cubic PbZrO3 (Pm-3m) by DFT (r2SCAN) => ⟨V_Bader⟩(Pb) 21.3 Å³, ⟨V_Bader⟩(Zr) 9.6 Å³, ⟨V_Bader⟩(O) 13.7 Å³
C16H8F2N2O2 (#14) by r2SCAN+rVV10 => C 2p PDOS per atom integrated over occupied states 2.5, centre of gravity of the occupied C 2p states with respect to the top of the valence band -5.77 eV, H 1s PDOS per atom integrated over occupied states 0.6, centre of gravity of the occupied H 1s states with respect to the top of the valence band -7.12 eV, O 2p PDOS per atom integrated over occupied states 4.6, centre of gravity of the occupied O 2p states with respect to the top of the valence band -4.28 eV
Ca-Y-Pd compound CaY4Pd5 (#123) by DFT (r2SCAN) => elastic constant C11 133 GPa, elastic constant C12 59.8 GPa, elastic constant C13 56.8 GPa, elastic constant C33 133 GPa, elastic constant C44 27.8 GPa, elastic constant C66 30.9 GPa
Zr2Ir2SbAs (#6) by DFT (r2SCAN) => mean Bader effective charge QB of Zr 1.73 e, mean Bader effective charge QB of Ir -1.50 e, mean Bader effective charge QB of Sb -0.02 e, mean Bader effective charge QB of As -0.44 e
Mg5Pd2Ga5 (C2/m) by DFT (r2SCAN) => ⟨V_Bader⟩(Mg) 6.8 Å³, ⟨V_Bader⟩(Pd) 26.3 Å³, ⟨V_Bader⟩(Ga) 25.9 Å³
C12H16Br2O2 (#2) by r2SCAN+rVV10 shifted to the HSE06 gap => refractive index n (λ → ∞) 1.73, ion-clamped dielectric constant 3.01, index of refraction n for 589 nm light 1.77, long-wavelength refractive-index anisotropy 0.293, birefringence value (Δn) at λ = 589 nm 0.329, reciprocal dispersive power 29
gold tin fluoride AuSnF (#5) by DFT (r2SCAN) => elastic shear modulus 18.9 GPa, Young's modulus E 51.0 GPa, Poisson's ratio (μ) 0.35, density ρ 9.43 g/cm^3, bulk modulus 54.8 GPa, elastic anisotropy (universal index) 1.0
SrTiGe2O7 (#5) by DFT (r2SCAN) => m*_DOS (electrons) 12 mₑ, effective density of states in the conduction band at 300 K 1e+21 cm⁻³, E_CB2 − E_CB1 0.23 eV, hole effective mass mp* 3.3 mₑ, effective hole mass for density of states calculations 4.0 mₑ, effective valence band density of states (300 K) 2e+20 cm⁻³
lutetium molybdenum antimonide Lu6MoSb2 (#189) by r2SCAN+rVV10 => absorptance averaged over the solar spectrum in the opaque limit 49 %, visible light transmission (VLT) through a 10 nm film 24 %, hyperbolic bandwidth 0.00 eV, mean imaginary dielectric constant ε₂ due to interband transitions at wavelengths of 800 to 2500 nm 29
agmantinite (Ag2MnSnS4) by DFT (r2SCAN) => Mn–S nearest-neighbor distance 2.40 Å, Sn–S nearest-neighbor distance 2.41 Å, Ag–S nearest-neighbor distance 2.53 Å
Ta-Mo-Fe compound Ta5Mo4Fe (#123) by DFT (r2SCAN) => mean Bader effective charge QB of Ta 0.61 e, mean Bader effective charge QB of Mo -0.58 e, mean Bader effective charge QB of Fe -0.76 e
scandium copper germanide Sc6Cu5Ge (#71) by DFT (r2SCAN) => volume 17.2 Å³ per atom